DFT results

Calculations on cubic Au3SnTa12 (space group Fm-3) with optB88-vdW yield a calculated band gap of 0.00 eV.
With GGA-PBEsol, we obtain for tetragonal Sn4WMoNb10 (space group I-42m) a volume of 17.8 Å³ per atom.
Calculations on the (101) face of tetragonal Sc2O (space group I41/amd) (film 11.9 angstroms in thickness) with LDA yield a work function of 3.20 eV.
Calculations on SnGe4 (space group I41/a) with SevenNet-l3i5 (machine-learned potential) yield an energy of formation of 0.01 eV per atom.
With BLYP, we obtain for Fe2Ni (space group Pnma) a net moment of 1.96 μB per atom.
With MACE-MPA-0 (machine-learned potential), we obtain for the (10-10) surface of CoPt (space group P-3m1) (9.2 Å film) a surface energy of 1.73 J/m².
Calculations on the (11-20) face of rhombohedral Ge4S2SeTe (space group R3m) (film 3.9 angstroms in thickness) with r2SCAN+SOC (remark: doubtful: it includes the strain energy of another functional's geometry) yield a surface energy of 0.15 J/m².
Calculations on a neutral Se vacancy (site 2 of 3) in Cd2Zn4S3Se3 (space group Pmm2) (24-atom cell) with LDA yield a calculated widest gap near the Fermi level of 0.996 eV and a calculated gap between filled and empty levels of 0.996 eV.
With LDA, we obtain for a neutral Ge vacancy (10-fold site) in Ni7Ge4 (space group P-6m2) (33-atom cell) a density of states within about 0.4 eV of the Fermi level of 0.641 states/eV per atom.
Calculations on Pt_Ni in cubic NiTi2 (space group Fd-3m) (on 1 of 8 sublattice sites) with HSE03 yield a density of states within about 0.4 eV of the Fermi level of 0.678 states/eV per atom.
Calculations on tetragonal Sn4MnTe5 (space group I4) with EV93 (remark: not the ground state) yield a net moment of 0.50 μB per atom.
With TASK, we obtain for orthorhombic AcBr2I (space group Cmcm) a mean electron mass of 0.70 electron masses.
Calculations on Co2ZrSi2 (space group I4/mmm) with optB88-vdW yield a density of states within about 0.4 eV of the Fermi level of 0.582 states/eV per atom.
Calculations on ZnCd3Hg6S4Te6 (space group Pm) with GGA-PBEsol yield an energy of formation of -0.27 eV per atom.
Calculations on the (10-10) face of NiAs-type NbS (film 16.9 angstroms in thickness) with r2SCAN+D3(BJ)-ATM yield a work function of 4.07 eV.
With TASK, we obtain for the (11-20) face of hexagonal Pd3Pt (space group P-6m2) (film 8.2 angstroms in thickness) a work function of 4.38 eV.